Calculated properties

| compound | space group | theory | net magnetization [μB per atom] |
|---|---|---|---|
| CuTl<sub>2</sub>NaF<sub>8</sub> | P-1, No. 2 | r2SCAN+U | 0.00 |
| NpTlRbTe<sub>3</sub> | P2<sub>1</sub>/m, No. 11 | r2SCAN+rVV10 | 0.00 |
| Co<sub>15</sub>Fe<sub>2</sub>La<sub>2</sub> | R-3m, No. 166 | DFT-r2SCAN | 1.61 |
| antiperovskite CuFe<sub>3</sub>N | - | DFT-r2SCAN | 1.60 |
| Pt<sub>5</sub>Ni<sub>2</sub>Ta | Pbam, No. 55 | DFT-r2SCAN | 0.00 |
| RuInCa<sub>2</sub>O<sub>6</sub> | C2/m, No. 12 | DFT-r2SCAN | 0.00 |
| PbMgEu | Pnma, No. 62 | DFT-r2SCAN | 2.34 |
| W<sub>4</sub>PCl<sub>11</sub> | P1, No. 1 | r2SCAN+U+rVV10 | 0.00 |
| CH<sub>3</sub>CeO<sub>7</sub>S | P4<sub>3</sub>, No. 78 | r2SCAN+U | 0.08 |
| CrNb<sub>3</sub> | R-3m, No. 166 | DFT-r2SCAN | 0.00 |
| VCoNiPt | Pmmm | DFT-r2SCAN | 0.02 |
| TlAgScBr6 | C2 | r2SCAN+rVV10 | 0.00 |